Computed values

ordered In1.5Ga0.5S3 [R3, no. 146] by GGA-PBE -> energy of formation -0.5 eV per atom
C1 Sc2 Se1 [R3m, no. 160], (11-20) surface, 9.5 Å thick layer by PBE0 -> theoretical band gap 2.2 eV
Mo [Im-3m] by GGA-PBE -> density of states within about 0.4 eV of the Fermi level 0.656 states/eV per atom, shear modulus (Hill average) 115.5 GPa, Young's modulus (Hill average) 301.7 GPa, elastic constant C11 456.1 GPa, elastic constant C12 161.3 GPa, elastic constant C44 98.04 GPa [observed: shear modulus = 116 GPa (bcc), Young's modulus = 330 GPa (bcc), C11 = 460 GPa (bcc, single crystal, 298 K), C12 = 176 GPa (single crystal, 293 K, ultrasonic), C44 = 109.2 GPa (bcc, 298 K)]
Ba3 Fe2 O9 Ti1 [P-3m1, no. 164], neutral vacancy on the O sublattice (site 2 of 3), 30 atoms/cell by GGA-PBEsol -> mean outward shift of the defect site's first shell of neighbours 0.199 Å, largest shift of a host atom 0.224 Å